Computed values

Q: What does transition-state theory on RPBE//r2SCAN+rVV10 give for the etch step (*O)SiF3 + HF(g) → *OH + SiF4(g) (HF breaking the last Si-O back bond; once the site has reacted with 2 HF) on (101)-oriented SiO₂ in the alpha-cristobalite phase with 4.9 surface F atoms per nm² (1.63 nm² cell) (remark: r2SCAN+rVV10 missed its lab check on barriers)?
A: The log₁₀ of the barrier-crossing rate (s⁻¹ per free site) from the gas phase at 25 °C and 1 Torr is -20.9, the log₁₀ of the barrier-crossing rate (s⁻¹ per free site) from the gas phase at 250 °C and 1 Torr is -11.0 and the log₁₀ of the barrier-crossing rate (s⁻¹ per free site) from the gas phase at 600 °C and 1 Torr is -5.7.

Task: estimate the transition-state theory on RPBE//r2SCAN+rVV10 result for the reaction AsH3(g) + H* → AsH2* + H2(g) (exchange with a surface group; the two bonds swap partners) at a surface Si atom at a step's edge on H-covered Si(001)-2×1 with unrebonded SB steps (4.73 nm² cell) (remark: not checked against measurements).
Answer: log10 r (r in s⁻¹ per free site), from the gas phase at 1 Torr and 400 °C -14.0, log10 r (r in s⁻¹ per free site), from the gas phase at 1 Torr and 600 °C -10.1, log10 r (r in s⁻¹ per free site), from the gas phase at 1 Torr and 800 °C -7.5 and log10 r (r in s⁻¹ per free site), from the gas phase at 1 Torr and 1000 °C -5.8

Q: What does transition-state theory on rev-vdW-DF2//r2SCAN+rVV10 give for the reaction SiH3CH3(g) → SiH2CH3* + H* (dissociative adsorption) at the two atoms of one dimer (bare Si and bare Si) on clean Si(001)-(2×1) with one top-layer Ge neighbour that is not bonded to the reaction site, at the nearest like site (2.36 nm² cell) (remark: r2SCAN+rVV10 missed its lab check on barriers)?
A: The log10 r (r in s⁻¹ per free site), from the gas phase at 1 Torr and 400 °C is 2.7, the log10 r (r in s⁻¹ per free site), from the gas phase at 1 Torr and 600 °C is 2.6, the log10 r (r in s⁻¹ per free site), from the gas phase at 1 Torr and 800 °C is 2.5, the log10 r (r in s⁻¹ per free site), from the gas phase at 1 Torr and 1000 °C is 2.5, the log10 of the rate coefficient in s⁻¹ for crossing the barrier out of the adsorbed state at 400 °C is 9.4 and the log10 of the rate coefficient in s⁻¹ for crossing the barrier out of the adsorbed state at 600 °C is 10.1.